{"formula": "Sr7Cu4Tc6O21", "sg": "#13", "xc": "r2SCAN+U", "volume magnetization μ0M [T]": 0.00, "energy gain of the FM state over the most stable alternative spin configuration [meV per magnetic atom]": -325}
{"formula": "PtInSi2", "sg": "#11", "xc": "r2SCAN", "average volume per atom [Å³/atom]": 19}
{"formula": "wurtzite-derived Mg2PN3", "xc": "r2SCAN", "volumetric mass density [g/cm^3]": 3.12, "energy above the convex hull of competing phases [meV per atom]": -244, "energy of cohesion [eV per atom]": 4.65}
{"formula": "BeB9O13(OH)3", "sg": "#1", "xc": "r2SCAN", "G-modulus [GPa]": 140, "Young's modulus [GPa]": 321}
{"formula": "CrSeBr", "sg": "Pmmn", "xc": "r2SCAN+rVV10", "average volume per atom [Å³/atom]": 24}
{"formula": "Rh2NbSn", "sg": "#139", "xc": "r2SCAN", "G-modulus [GPa]": 66.8, "Young's modulus [GPa]": 181}
{"formula": "Er3Co4Ga4", "sg": "I-43m", "xc": "r2SCAN", "remark": "4f moments left out", "largest site-resolved magnetic moment [μB]": 1.15, "volume magnetization μ0M [T]": 0.00, "Fermi-level spin polarization magnitude [%]": 0.00, "energy gain of the FM state over the most stable alternative spin configuration [meV per magnetic atom]": -27}
{"formula": "Sr2Sc2O5", "sg": "#14", "xc": "r2SCAN", "volumetric mass density [g/cm^3]": 4.52, "energy above the convex hull of competing phases [meV per atom]": 24, "energy of cohesion [eV per atom]": 6.35}